Simulation summary

We ran HSE06 on r2SCAN geometries on an O atom (bonded to 2 In, 1 Ga and 1 Zn; to 1 In, 1 Ga and 1 Zn without the defect; 3.51 Å from the defect) at an O vacancy (charge +2; the missing O was bonded to 1 In, 1 Ga and 2 Zn; nearest metals Zn at 1.9 Å, Ga at 2.1 Å, Zn at 2.5 Å, In at 3.0 Å and Ga at 3.1 Å) in InGaZnO4 in the amorphous phase (remark: such values missed their lab check; a learned potential made the glass; the sign means little, as η is near 1) and found that its nuclear quadrupole coupling constant C_Q of ¹⁷O is -3.25 MHz.

When interstitial B at the coincidence interface of Si-terminated CoSi2(111) with Ta-terminated WC-type TaN(0001) (one solute atom per 0.86 nm², matched at 7:12 surface cells, rotated by 10.9°, TaN strained by -2.2% and -2.2%) is calculated with PBEsol (remark: the same calculation in r2SCAN missed its lab check; an idealized interface, with no sites tried inside the TaN; the conductor would break within itself first), the solute-induced change in the work of separation per solute atom in the Rice-Wang model, solute on the CoSi2 side after fracture (negative = embrittling) is 0.81 eV.

We ran r2SCAN+rVV10 on the reaction Ru(EtCp)2 → C14H17Ru* + H* (by C-H scission, on the surface's metal atoms; Ru(EtCp)2 = bis(ethylcyclopentadienyl)ruthenium) at a full inhibitor layer of butanal (bound by butanal → C4H7O* + ½ H2; 5.6 per nm²) on bare TiN(100) (1.78 nm² cell) (remark: an unconfirmed saddle) and found that its q_B(reacting C, TS) from Bader charge analysis is -0.32 e and its q_B(reacting H, TS) from Bader charge analysis is -0.25 e.

When the reaction Zr(PMe3)* + PMe3(g) → Zr(PMe3)2* at a top Zr atom (originally bonded to 6 F) on β-ZrF4(-111) surface (1.80 nm² cell) is calculated with RPBE//r2SCAN+rVV10 (remark: not checked against measurements; a state may be metastable), the ΔE of ligand uptake is 0.77 eV.

We ran r2SCAN+rVV10//rev-vdW-DF2 on the reaction P2* → 2 P* on Ir(111) (remark: not checked against measurements) and found that its reaction energy at infinite separation of the adsorbed species is -1.32 eV.

When the sulfur–tin neutral-atom pair in isolation (lowest electronic state found, relative to the separate atoms) is calculated with scalar-relativistic Hartree-Fock (remark: not checked against measurements), the interatomic potential energy U(r) at r = 0.6 Å is 872.9 eV, the interatomic potential energy U(r) at r = 0.7 Å is 526.1 eV, the interatomic potential energy U(r) at r = 0.8 Å is 317.4 eV, the interatomic potential energy U(r) at r = 0.9 Å is 198.1 eV, the interatomic potential energy U(r) at r = 1 Å is 128.4 eV and the interatomic potential energy U(r) at r = 1.1 Å is 85.55 eV.

We ran ωB97X-D3(BJ) on gaseous TaF2(OH) (name: difluoro(hydroxo)tantalum) and found that its distance from the tantalum centre to a ligand fluorine atom is 1.855 Å, its tantalum–oxygen distance is 1.840 Å, its θ_F-Ta-F is 120 ° and its bond angle ∠(F–Ta–O) is 120 °.

We ran transition-state theory on RPBE//r2SCAN+rVV10 on the reaction H2(g) + Cl* → H* + HCl(g) (exchange with a surface group; the two bonds swap partners) at a surface Si atom on Cl-covered pseudomorphic Si0.75Ge0.25(001)-2×1 with the in-plane lattice of Si, film strain −1.0% (2.36 nm² cell) (remark: not checked against measurements; one random arrangement of the alloy) and found that its log10 r (r in s⁻¹ per free site), from the gas phase at 1 Torr and 400 °C is -13.5, its log10 r (r in s⁻¹ per free site), from the gas phase at 1 Torr and 600 °C is -9.4, its log10 r (r in s⁻¹ per free site), from the gas phase at 1 Torr and 800 °C is -6.8 and its log10 r (r in s⁻¹ per free site), from the gas phase at 1 Torr and 1000 °C is -5.0.